crystal, space group, case, theory, remark, result
Ti3Co4Ni2Al3, P4mm, -, r²SCAN, doubtful, electronic density of states near the Fermi level (within about 0.4 eV) 0.604 states/eV per atom; spin polarisation of the electronic states near the Fermi level 14.34 %; largest single-site spin moment (m_max) 1.439 Bohr magnetons
B1 indium monoselenide, -, "substitutional vanadium on the In site, 12.5% V", r²SCAN, doubtful, electronic density of states near the Fermi level (within about 0.4 eV) 0.324 states/eV per atom; total spin magnetic moment of the cell 2.403 Bohr magnetons
Co3Te4, R-3m, -, rVV10, -, electronic density of states near the Fermi level (within about 0.4 eV) 0.899 states/eV per atom; spin polarisation of the electronic states near the Fermi level -23.67 %; largest single-site spin moment (m_max) 0.667 Bohr magnetons
L12 PdCu3, Pm-3m, -, TASK, -, electronic density of states near the Fermi level (within about 0.4 eV) 0.320 states/eV per atom
Rh5InAl4, P4/mmm, "Zn_Al defect (site 1 of 2), 1 in 16", r²SCAN, -, electronic density of states near the Fermi level (within about 0.4 eV) 0.242 states/eV per atom
W4Cr9, R-3m, -, r²SCAN, -, electronic density of states near the Fermi level (within about 0.4 eV) 1.032 states/eV per atom
MgLa2Cu4Si3, P-4m2, "In_Mg defect, 1 in 4", HSE06, -, electronic density of states near the Fermi level (within about 0.4 eV) 0.309 states/eV per atom
triiron silicide (Fe3Si), Fm-3m, "Hf_Fe defect (next to 4 Fe and 4 Si), 1 in 24", r2SCAN+rVV10, -, electronic density of states near the Fermi level (within about 0.4 eV) 0.675 states/eV per atom; spin polarisation of the electronic states near the Fermi level -43.34 %; total spin magnetic moment of the cell 51.08 Bohr magnetons; largest single-site spin moment (m_max) 2.745 Bohr magnetons
Ca3Ag2Al9, C2/m, "neutral N_i defect, 28-atom cell", PBEsol, -, electronic density of states near the Fermi level (within about 0.4 eV) 0.269 states/eV per atom
Zr2PdAl3, P63/mmc, "Au_Pd defect, 1 in 6", WC, -, electronic density of states near the Fermi level (within about 0.4 eV) 0.843 states/eV per atom
Sr2Cu6As5, I4/mmm, -, TASK, -, electronic density of states near the Fermi level (within about 0.4 eV) 0.254 states/eV per atom
Ca2LaZn2Ga2, R-3m, "neutral Zn vacancy, 28-atom cell", PBEsol, -, electronic density of states near the Fermi level (within about 0.4 eV) 0.632 states/eV per atom